DFT results

[PBEsol at r²SCAN's lattice] 4H-carborundum, silicon-site aluminum neighboring a carbon vacancy defect (Al_Si–v_C), 4H polytype, charge state -1, point group Cs (remark: the ground state's spin is unsure): mean distance from Al to 3 C neighbours (for the defect's Al) = 1.995 Å